Relaxed structures from a DFT study of interstitial B at the Si core of the Frank partial of vacancy type in SiC (P63mc)

They can include metastable forms and reference structures, such as a clean host or a free molecule. Learned potentials proposed many of the starting structures, and made any amorphous part.

The defect in the perfect supercell (BC384Si384, charge +1), relaxed in r2SCAN:
769
Lattice="15.992 -20.1532 0 15.992 20.1532 0 0 0 12.3107" pbc="T T T"
C 15.98 -18.277 0.013
Si 17.771 -17.638 0.007
C 17.766 -15.744 0.005
Si 15.995 -15.11 0.003
C 10.662 -13.229 0.001
C 15.992 -13.226 0.003
C 21.322 -13.229 0.001
Si 14.216 -12.594 0.002
Si 19.546 -12.596 0.002
C 8.885 -10.702 0
C 14.215 -10.701 0.001
C 19.545 -10.703 0.001
Si 10.661 -10.077 0
Si 15.992 -10.076 0.001
Si 21.321 -10.08 -0.001
C 10.661 -8.19 0
C 15.991 -8.189 0
Si 7.109 -7.559 0
Si 12.438 -7.557 0
Si 17.767 -7.558 -0.001
C 7.108 -5.664 0.001
C 12.438 -5.663 0
Si 5.333 -5.041 0.002
Si 10.662 -5.039 0.001
Si 15.991 -5.039 -0.001
C 5.332 -3.151 0.004
C 10.662 -3.151 0.001
Si 3.559 -2.521 0.005
Si 8.887 -2.52 0.002
Si 14.215 -2.519 0
C 30.131 -0.668 0.022
C 3.552 -0.626 0.01
C 8.886 -0.625 0.003
C 14.216 -0.625 0
Si 5.334 -0.001 0.006
Si 10.663 -0.001 0.001
Si 15.992 -0.001 -0.001
C 5.331 1.886 0.005
C 10.662 1.888 0.001
C 26.653 1.883 -0.001
Si 7.11 2.518 0.003
Si 12.439 2.519 0
C 7.108 4.413 0.002
C 12.439 4.414 -0.001
C 23.1 4.412 -0.001
C 28.431 4.411 0.004
Si 5.332 5.037 0.002
Si 10.662 5.036 0
Si 26.651 5.039 0.001
C 10.662 6.926 -0.001
C 21.323 6.925 -0.001
Si 8.885 7.555 0
Si 24.876 7.557 -0.001
C 19.546 9.452 -0.001
Si 15.992 10.075 0
Si 21.323 10.074 -0.001
C 15.991 11.969 0.001
C 21.323 11.964 0
Si 17.772 12.59 -0.001
C 17.773 14.486 0.001
C 16.014 16.99 0.001
Si 15.99 20.144 0.053
B 28.887 -1.536 0.795
C 15.108 -15.731 1.546
Si 13.328 -15.11 1.543
Si 18.66 -15.114 1.543
C 13.327 -13.226 1.541
C 18.657 -13.228 1.541
Si 11.549 -12.594 1.54
Si 16.882 -12.594 1.541
C 11.55 -10.702 1.539
C 16.88 -10.701 1.54
C 22.21 -10.703 1.538
Si 7.996 -10.078 1.538
Si 13.326 -10.076 1.54
Si 18.657 -10.078 1.539
C 7.996 -8.19 1.539
C 13.326 -8.189 1.539
C 18.656 -8.19 1.538
C 23.984 -8.193 1.536
Si 9.773 -7.558 1.539
Si 15.103 -7.557 1.539
Si 20.432 -7.559 1.537
Si 25.759 -7.567 1.536
C 9.773 -5.664 1.539
C 15.103 -5.663 1.538
C 20.432 -5.664 1.536
C 25.757 -5.673 1.537
Si 7.998 -5.04 1.54
Si 13.326 -5.039 1.539
Si 18.654 -5.04 1.537
Si 23.978 -5.046 1.535
C 2.668 -3.152 1.544
C 7.998 -3.151 1.541
C 13.327 -3.151 1.539
C 18.655 -3.151 1.537
C 23.976 -3.155 1.538
Si 27.405 -2.617 1.502
Si 6.223 -2.52 1.542
Si 11.551 -2.52 1.54
Si 16.878 -2.52 1.538
Si 22.2 -2.522 1.537
C 27.594 -0.668 1.48
C 6.22 -0.625 1.544
C 11.55 -0.625 1.54
C 16.881 -0.625 1.538
C 22.215 -0.627 1.536
Si 7.999 -0.001 1.542
Si 13.327 -0.001 1.539
Si 18.656 -0.001 1.537
Si 23.99 -0.003 1.53
C 2.666 1.887 1.547
C 7.997 1.887 1.541
C 13.327 1.888 1.538
C 18.658 1.888 1.537
C 23.991 1.884 1.535
Si 4.447 2.519 1.544
Si 9.775 2.519 1.54
Si 15.104 2.519 1.538
Si 20.433 2.519 1.536
Si 25.762 2.517 1.537
C 4.442 4.413 1.542
C 9.773 4.413 1.539
C 15.104 4.414 1.537
C 20.434 4.413 1.537
C 25.767 4.41 1.54
Si 7.997 5.037 1.54
Si 13.327 5.037 1.538
Si 18.657 5.037 1.537
Si 23.987 5.037 1.538
C 7.996 6.926 1.539
C 13.327 6.927 1.537
C 18.657 6.926 1.537
C 23.989 6.924 1.538
Si 6.219 7.556 1.54
Si 11.55 7.556 1.538
Si 16.88 7.557 1.537
Si 22.211 7.556 1.538
C 11.55 9.454 1.536
C 16.881 9.454 1.537
C 22.212 9.451 1.538
Si 7.994 10.072 1.537
Si 13.326 10.075 1.535
Si 18.659 10.074 1.538
C 13.324 11.971 1.532
C 18.658 11.964 1.539
Si 15.097 12.603 1.536
Si 20.436 12.594 1.539
C 15.09 14.52 1.535
C 20.436 14.489 1.541
Si 13.312 15.138 1.512
Si 18.662 15.111 1.541
Si 15.128 -17.61 1.554
C 29.333 -3.028 1.562
C 0.891 -0.63 1.57
Si 2.676 -0.001 1.551
C 29.326 1.929 1.554
Si 16.891 17.63 1.556
Si 29.41 0.114 1.697
C 16.003 -18.255 3.092
Si 17.783 -17.626 3.089
C 17.773 -15.736 3.084
Si 15.998 -15.107 3.087
C 10.661 -13.226 3.078
C 15.993 -13.224 3.081
C 21.323 -13.228 3.079
Si 14.216 -12.593 3.081
Si 19.547 -12.596 3.08
C 8.884 -10.702 3.077
C 14.215 -10.701 3.079
C 19.545 -10.702 3.078
Si 10.661 -10.077 3.078
Si 15.992 -10.076 3.079
Si 21.322 -10.079 3.077
C 10.661 -8.189 3.078
C 15.991 -8.189 3.078
C 21.32 -8.191 3.076
Si 7.109 -7.559 3.078
Si 12.438 -7.557 3.078
Si 17.767 -7.558 3.077
Si 23.096 -7.562 3.075
C 7.109 -5.664 3.079
C 12.438 -5.663 3.078
C 17.767 -5.664 3.076
C 23.096 -5.666 3.075
Si 26.64 -5.058 3.079
Si 5.334 -5.041 3.079
Si 10.662 -5.039 3.078
Si 15.99 -5.039 3.077
Si 21.317 -5.042 3.075
C 5.334 -3.151 3.081
C 10.662 -3.151 3.078
C 15.991 -3.151 3.076
C 21.318 -3.152 3.076
C 26.639 -3.165 3.092
Si 3.562 -2.52 3.084
Si 8.887 -2.52 3.079
Si 14.214 -2.519 3.077
Si 19.541 -2.52 3.076
Si 24.859 -2.525 3.077
C 3.559 -0.625 3.088
C 8.886 -0.625 3.08
C 14.215 -0.625 3.077
C 19.547 -0.625 3.075
C 24.912 -0.629 3.059
Si 0.043 0.016 3.123
Si 5.338 -0.001 3.084
Si 10.663 -0.001 3.079
Si 15.992 -0.001 3.076
Si 21.322 -0.001 3.073
Si 26.694 -0.01 3.093
C 5.333 1.888 3.083
C 10.662 1.888 3.078
C 15.992 1.888 3.076
C 21.324 1.887 3.074
C 26.666 1.876 3.07
Si 7.111 2.519 3.08
Si 12.439 2.519 3.077
Si 17.768 2.519 3.075
Si 23.098 2.518 3.074
Si 28.427 2.543 3.105
C 7.108 4.413 3.079
C 12.439 4.414 3.077
C 17.769 4.414 3.076
C 23.1 4.411 3.076
C 28.431 4.423 3.085
Si 5.333 5.038 3.08
Si 10.662 5.037 3.077
Si 15.992 5.037 3.076
Si 21.322 5.037 3.076
Si 26.651 5.043 3.079
C 10.662 6.926 3.077
C 15.992 6.927 3.076
C 21.323 6.925 3.076
Si 8.885 7.556 3.077
Si 14.215 7.558 3.075
Si 19.546 7.556 3.076
Si 24.875 7.558 3.077
C 8.885 9.453 3.076
C 14.215 9.455 3.074
C 19.547 9.452 3.076
Si 10.662 10.075 3.076
Si 15.991 10.078 3.074
Si 21.324 10.074 3.077
C 10.664 11.969 3.075
C 15.989 11.973 3.072
C 21.324 11.963 3.078
Si 12.44 12.602 3.068
Si 17.77 12.595 3.076
C 12.44 14.519 3.06
C 17.767 14.492 3.077
Si 15.994 15.118 3.083
C 16.009 17.009 3.095
Si 14.252 17.651 3.136
C 30.257 -0.603 3.161
Si 15.111 -17.624 4.632
C 15.106 -15.735 4.623
Si 13.329 -15.107 4.625
Si 18.662 -15.112 4.623
C 13.327 -13.224 4.62
C 18.658 -13.226 4.62
Si 11.549 -12.593 4.618
Si 16.882 -12.593 4.62
C 11.549 -10.701 4.617
C 16.88 -10.7 4.618
C 22.21 -10.702 4.616
Si 7.996 -10.078 4.616
Si 13.326 -10.076 4.618
Si 18.657 -10.077 4.617
C 7.997 -8.19 4.617
C 13.326 -8.189 4.617
C 18.656 -8.19 4.616
C 23.986 -8.191 4.614
Si 9.774 -7.558 4.617
Si 15.103 -7.557 4.617
Si 20.432 -7.559 4.615
Si 25.762 -7.564 4.615
C 9.774 -5.664 4.617
C 15.103 -5.663 4.616
C 20.431 -5.665 4.614
C 25.761 -5.668 4.616
Si 7.998 -5.04 4.618
Si 13.326 -5.039 4.616
Si 18.654 -5.04 4.615
Si 23.982 -5.044 4.613
C 2.676 -3.151 4.624
C 7.999 -3.151 4.619
C 13.326 -3.151 4.616
C 18.655 -3.151 4.614
C 23.984 -3.153 4.614
C 29.325 -3.145 4.63
Si 6.225 -2.52 4.62
Si 11.55 -2.519 4.617
Si 16.878 -2.52 4.615
Si 22.206 -2.521 4.613
Si 27.549 -2.524 4.628
C 0.912 -0.622 4.647
C 6.222 -0.625 4.623
C 11.55 -0.625 4.618
C 16.881 -0.625 4.615
C 22.221 -0.626 4.607
C 27.564 -0.63 4.625
Si 2.685 0.002 4.634
Si 8 -0.001 4.62
Si 13.327 -0.001 4.616
Si 18.656 -0.001 4.613
Si 23.998 -0.002 4.607
C 2.672 1.89 4.626
C 7.997 1.888 4.619
C 13.327 1.888 4.616
C 18.658 1.888 4.614
C 23.992 1.884 4.61
C 29.322 1.898 4.631
Si 4.45 2.521 4.623
Si 9.775 2.519 4.617
Si 15.104 2.519 4.615
Si 20.433 2.519 4.613
Si 25.764 2.515 4.615
C 4.445 4.414 4.62
C 9.774 4.413 4.616
C 15.104 4.414 4.615
C 20.434 4.413 4.614
C 25.767 4.409 4.615
Si 7.998 5.037 4.617
Si 13.327 5.037 4.615
Si 18.657 5.037 4.614
Si 23.987 5.036 4.615
C 7.996 6.926 4.616
C 13.327 6.927 4.614
C 18.657 6.926 4.615
C 23.989 6.924 4.616
Si 6.22 7.556 4.617
Si 11.55 7.556 4.615
Si 16.88 7.558 4.614
Si 22.211 7.556 4.615
C 11.55 9.453 4.614
C 16.88 9.455 4.613
C 22.212 9.451 4.616
Si 7.995 10.073 4.615
Si 13.326 10.077 4.612
Si 18.658 10.075 4.614
C 13.325 11.972 4.608
C 18.657 11.965 4.615
Si 15.104 12.597 4.615
Si 20.436 12.594 4.616
C 15.104 14.494 4.616
C 20.436 14.489 4.617
Si 13.331 15.117 4.614
Si 18.662 15.112 4.619
Si 16.901 17.636 4.634
Si 29.333 0.016 4.669
C 24.88 -0.627 6.148
Si 21.324 -0.002 6.148
Si 12.436 12.592 6.149
C 12.436 14.489 6.144
C 15.996 -18.263 6.167
Si 17.776 -17.631 6.164
C 17.771 -15.738 6.16
Si 15.996 -15.111 6.163
C 10.661 -13.227 6.155
C 15.993 -13.226 6.159
C 21.323 -13.227 6.157
Si 14.216 -12.592 6.159
Si 19.547 -12.595 6.158
C 8.884 -10.702 6.155
C 14.215 -10.7 6.157
C 19.545 -10.702 6.156
Si 10.661 -10.077 6.156
Si 15.992 -10.076 6.157
Si 21.322 -10.079 6.155
C 10.661 -8.189 6.156
C 15.991 -8.189 6.155
C 21.321 -8.19 6.153
Si 7.109 -7.559 6.155
Si 12.438 -7.557 6.156
Si 17.767 -7.558 6.154
Si 23.097 -7.561 6.153
C 7.109 -5.664 6.156
C 12.438 -5.663 6.155
C 17.767 -5.664 6.153
C 23.097 -5.665 6.151
Si 5.335 -5.041 6.157
Si 10.662 -5.039 6.156
Si 15.99 -5.039 6.154
Si 21.319 -5.041 6.152
Si 26.65 -5.043 6.154
C 5.337 -3.152 6.16
C 10.662 -3.151 6.156
C 15.99 -3.151 6.154
C 21.321 -3.152 6.152
C 26.653 -3.153 6.155
Si 3.566 -2.52 6.162
Si 8.887 -2.52 6.158
Si 14.214 -2.519 6.155
Si 19.543 -2.52 6.152
Si 24.874 -2.523 6.154
C 3.564 -0.625 6.17
C 8.885 -0.625 6.159
C 14.215 -0.625 6.155
C 19.548 -0.625 6.15
C 30.219 -0.623 6.182
Si 0.012 0.003 6.178
Si 5.339 0 6.164
Si 10.663 -0.001 6.157
Si 15.991 -0.001 6.154
Si 26.652 -0.002 6.158
C 5.334 1.888 6.161
C 10.662 1.888 6.156
C 15.992 1.888 6.154
C 21.324 1.886 6.15
C 26.655 1.886 6.154
Si 7.112 2.519 6.159
Si 12.439 2.519 6.155
Si 17.768 2.519 6.153
Si 23.099 2.518 6.151
Si 28.428 2.528 6.168
C 7.109 4.413 6.157
C 12.439 4.414 6.154
C 17.769 4.414 6.153
C 23.101 4.412 6.152
C 28.431 4.417 6.161
Si 5.333 5.038 6.159
Si 10.662 5.036 6.155
Si 15.992 5.037 6.153
Si 21.322 5.037 6.153
Si 26.652 5.04 6.156
C 10.661 6.925 6.154
C 15.992 6.927 6.153
C 21.323 6.925 6.154
Si 8.885 7.555 6.155
Si 14.215 7.557 6.152
Si 19.546 7.557 6.154
Si 24.876 7.558 6.155
C 8.884 9.45 6.154
C 14.215 9.453 6.15
C 19.546 9.452 6.153
Si 10.661 10.072 6.153
Si 15.992 10.075 6.152
Si 21.323 10.075 6.154
C 10.66 11.963 6.152
C 15.992 11.965 6.152
C 21.323 11.963 6.155
Si 17.77 12.594 6.154
C 17.77 14.49 6.156
Si 15.996 15.113 6.157
C 15.998 17.005 6.161
Si 14.221 17.635 6.166
Si 15.105 -17.631 7.703
C 15.104 -15.739 7.7
Si 13.328 -15.111 7.7
Si 18.66 -15.115 7.699
C 13.327 -13.226 7.697
C 18.657 -13.228 7.697
Si 11.549 -12.595 7.695
Si 16.881 -12.595 7.698
C 11.549 -10.702 7.695
C 16.88 -10.702 7.696
C 22.21 -10.703 7.694
Si 7.996 -10.078 7.694
Si 13.326 -10.076 7.695
Si 18.657 -10.078 7.695
C 7.996 -8.19 7.694
C 13.326 -8.189 7.695
C 18.655 -8.19 7.693
C 23.986 -8.191 7.691
Si 9.773 -7.558 7.695
Si 15.103 -7.557 7.694
Si 20.431 -7.559 7.692
Si 25.762 -7.561 7.691
C 9.774 -5.664 7.695
C 15.103 -5.663 7.693
C 20.43 -5.665 7.69
C 25.763 -5.664 7.69
Si 7.998 -5.04 7.695
Si 13.326 -5.039 7.694
Si 18.654 -5.04 7.691
Si 23.984 -5.042 7.689
C 2.672 -3.152 7.698
C 7.999 -3.151 7.697
C 13.326 -3.151 7.694
C 18.654 -3.151 7.69
C 23.988 -3.153 7.691
C 29.317 -3.156 7.683
Si 6.225 -2.52 7.699
Si 11.55 -2.519 7.695
Si 16.878 -2.519 7.692
Si 22.208 -2.521 7.69
Si 27.538 -2.524 7.703
C 0.894 -0.625 7.714
C 6.22 -0.625 7.703
C 11.55 -0.625 7.695
C 16.881 -0.625 7.691
C 22.209 -0.626 7.687
C 27.543 -0.627 7.689
Si 2.672 0 7.706
Si 7.999 -0.001 7.699
Si 13.327 -0.001 7.694
Si 18.656 -0.001 7.69
Si 23.982 -0.003 7.686
Si 29.316 0.001 7.703
C 2.667 1.887 7.702
C 7.997 1.887 7.698
C 13.327 1.888 7.694
C 18.658 1.888 7.691
C 23.988 1.886 7.689
C 29.319 1.888 7.702
Si 4.446 2.52 7.7
Si 9.775 2.518 7.696
Si 15.104 2.519 7.693
Si 20.433 2.519 7.69
Si 25.761 2.522 7.691
C 4.443 4.413 7.697
C 9.774 4.413 7.694
C 15.104 4.414 7.692
C 20.435 4.413 7.691
C 25.764 4.414 7.693
Si 7.997 5.036 7.695
Si 13.327 5.037 7.693
Si 18.657 5.037 7.692
Si 23.986 5.038 7.692
C 7.996 6.925 7.694
C 13.327 6.926 7.692
C 18.658 6.926 7.692
C 23.988 6.925 7.693
Si 6.22 7.556 7.695
Si 11.55 7.554 7.692
Si 16.881 7.556 7.692
Si 22.21 7.557 7.693
C 11.55 9.449 7.691
C 16.881 9.452 7.691
C 22.211 9.451 7.693
Si 7.995 10.072 7.693
Si 13.326 10.071 7.689
Si 18.658 10.074 7.692
C 13.326 11.961 7.686
C 18.658 11.964 7.692
Si 15.103 12.591 7.691
Si 20.436 12.594 7.694
C 15.103 14.489 7.691
C 20.436 14.489 7.695
Si 13.325 15.107 7.684
Si 18.662 15.112 7.695
Si 16.893 17.633 7.698
C 15.991 -18.268 9.243
Si 17.771 -17.634 9.239
C 17.769 -15.741 9.238
Si 15.994 -15.114 9.238
C 10.661 -13.228 9.233
C 15.992 -13.228 9.237
C 21.322 -13.229 9.235
Si 14.216 -12.594 9.236
Si 19.546 -12.597 9.235
C 8.884 -10.702 9.233
C 14.215 -10.702 9.234
C 19.545 -10.703 9.234
Si 10.661 -10.077 9.233
Si 15.992 -10.077 9.234
Si 21.321 -10.08 9.232
C 10.661 -8.19 9.233
C 15.991 -8.189 9.233
C 21.32 -8.191 9.231
Si 7.109 -7.559 9.233
Si 12.438 -7.558 9.233
Si 17.767 -7.558 9.232
Si 23.095 -7.562 9.228
C 7.109 -5.664 9.234
C 12.438 -5.663 9.233
C 17.767 -5.664 9.231
C 23.093 -5.667 9.225
Si 5.334 -5.041 9.234
Si 10.662 -5.039 9.234
Si 15.99 -5.039 9.232
Si 21.316 -5.042 9.227
Si 26.649 -5.037 9.228
C 5.334 -3.151 9.236
C 10.662 -3.151 9.234
C 15.991 -3.151 9.231
C 21.315 -3.152 9.225
Si 3.56 -2.521 9.237
Si 8.887 -2.52 9.236
Si 14.214 -2.519 9.232
Si 19.54 -2.52 9.228
Si 24.88 -2.524 9.23
C 3.548 -0.626 9.248
C 8.886 -0.625 9.237
C 14.216 -0.625 9.233
C 19.543 -0.625 9.229
C 24.869 -0.627 9.223
C 30.206 -0.634 9.233
Si 5.331 -0.001 9.242
Si 10.663 -0.001 9.235
Si 15.992 -0.001 9.231
Si 21.317 -0.001 9.226
Si 26.639 0 9.214
C 5.33 1.887 9.239
C 10.662 1.888 9.234
C 15.993 1.888 9.231
C 21.322 1.887 9.229
C 26.65 1.889 9.229
Si 7.109 2.518 9.236
Si 12.44 2.519 9.233
Si 17.769 2.519 9.23
Si 23.096 2.519 9.228
Si 28.425 2.523 9.234
C 7.108 4.412 9.235
C 12.439 4.414 9.232
C 17.77 4.414 9.231
C 23.1 4.413 9.231
C 28.43 4.414 9.238
Si 5.332 5.037 9.236
Si 10.662 5.036 9.233
Si 15.992 5.037 9.231
Si 21.322 5.037 9.231
Si 26.652 5.039 9.233
C 10.662 6.925 9.232
C 15.993 6.927 9.231
C 21.323 6.925 9.232
Si 8.884 7.554 9.233
Si 14.215 7.555 9.231
Si 19.546 7.556 9.231
Si 24.875 7.557 9.232
C 8.883 9.448 9.231
C 14.215 9.452 9.23
C 19.546 9.451 9.232
Si 10.659 10.068 9.229
Si 15.992 10.072 9.23
Si 21.323 10.075 9.232
C 10.658 11.955 9.226
C 15.993 11.962 9.229
C 21.323 11.964 9.233
Si 12.432 12.583 9.222
Si 17.771 12.592 9.231
C 12.429 14.473 9.214
C 17.771 14.488 9.233
Si 15.996 15.107 9.228
C 16.001 17 9.231
Si 14.224 17.62 9.201
Si 15.989 20.152 9.246
C 26.662 -3.147 9.251
C 29.329 -3.201 10.706
C 27.528 -0.62 10.749
Si 29.292 0.002 10.742
Si 13.326 15.078 10.738
Si 15.104 -17.635 10.777
C 15.103 -15.743 10.779
Si 13.327 -15.113 10.775
Si 18.658 -15.117 10.776
C 13.327 -13.228 10.775
C 18.657 -13.229 10.775
Si 11.549 -12.595 10.772
Si 16.881 -12.594 10.774
C 11.55 -10.702 10.772
C 16.88 -10.702 10.773
C 22.209 -10.704 10.771
Si 7.996 -10.078 10.772
Si 13.326 -10.076 10.773
Si 18.657 -10.078 10.772
C 7.996 -8.19 10.772
C 13.326 -8.189 10.772
C 18.656 -8.19 10.771
C 23.983 -8.195 10.768
Si 9.773 -7.558 10.772
Si 15.103 -7.557 10.772
Si 20.431 -7.559 10.77
Si 25.758 -7.571 10.761
C 9.773 -5.664 10.773
C 15.103 -5.663 10.771
C 20.431 -5.664 10.768
C 25.752 -5.68 10.754
Si 7.998 -5.04 10.773
Si 13.326 -5.039 10.772
Si 18.654 -5.04 10.769
Si 23.977 -5.046 10.762
C 2.67 -3.152 10.775
C 7.997 -3.151 10.774
C 13.327 -3.151 10.772
C 18.655 -3.151 10.769
C 23.969 -3.156 10.756
Si 6.223 -2.52 10.775
Si 11.551 -2.52 10.773
Si 16.878 -2.52 10.77
Si 22.197 -2.522 10.761
Si 27.571 -2.512 10.825
C 0.86 -0.628 10.804
C 6.219 -0.626 10.778
C 11.551 -0.625 10.773
C 16.88 -0.625 10.77
C 22.204 -0.627 10.765
Si 2.659 -0.001 10.788
Si 7.999 -0.001 10.775
Si 13.328 -0.001 10.772
Si 18.656 -0.001 10.769
Si 23.976 -0.002 10.758
C 2.662 1.885 10.78
C 7.997 1.887 10.775
C 13.328 1.888 10.771
C 18.658 1.887 10.77
C 23.987 1.886 10.768
C 29.318 1.883 10.777
Si 4.444 2.518 10.777
Si 9.775 2.518 10.773
Si 15.104 2.519 10.771
Si 20.433 2.518 10.769
Si 25.759 2.521 10.765
C 4.441 4.411 10.775
C 9.773 4.413 10.772
C 15.104 4.414 10.77
C 20.435 4.413 10.77
C 25.765 4.412 10.772
Si 7.997 5.036 10.773
Si 13.327 5.037 10.771
Si 18.657 5.037 10.77
Si 23.986 5.038 10.771
C 7.996 6.924 10.772
C 13.327 6.926 10.77
C 18.657 6.926 10.77
C 23.988 6.925 10.771
Si 6.219 7.555 10.773
Si 11.55 7.555 10.771
Si 16.88 7.557 10.771
Si 22.21 7.557 10.771
C 11.549 9.45 10.769
C 16.88 9.453 10.771
C 22.211 9.451 10.771
Si 7.993 10.07 10.77
Si 13.325 10.072 10.768
Si 18.658 10.073 10.77
C 13.325 11.964 10.766
C 18.658 11.963 10.771
Si 15.106 12.586 10.767
Si 20.436 12.593 10.772
C 15.107 14.48 10.767
C 20.436 14.489 10.773
Si 18.662 15.11 10.771
Si 16.893 17.629 10.766
Si 14.254 17.536 12.18
C 21.32 -8.191 12.309
Si 23.096 -7.563 12.307
C 17.767 -5.664 12.309
C 23.096 -5.666 12.305
Si 26.622 -5.075 12.291
Si 21.317 -5.041 12.307
C 15.991 -3.151 12.309
C 21.318 -3.152 12.306
C 26.586 -3.201 12.283
Si 19.541 -2.52 12.308
Si 24.834 -2.533 12.294
C 19.546 -0.625 12.309
C 24.866 -0.635 12.297
Si 21.321 -0.002 12.307
Si 26.63 0.001 12.268
C 15.992 1.888 12.309
C 21.323 1.886 12.308
Si 17.768 2.519 12.308
Si 23.097 2.518 12.307
Si 28.423 2.523 12.304
C 17.769 4.414 12.309
Si 15.992 5.037 12.309
Si 21.322 5.037 12.309
C 15.992 6.927 12.309
Si 14.215 7.557 12.309
Si 19.546 7.556 12.309
C 8.884 9.45 12.309
C 14.215 9.454 12.308
Si 10.66 10.072 12.307
C 10.659 11.964 12.305
Si 12.435 12.592 12.304
C 12.428 14.5 12.293
Si 16.002 15.096 12.304
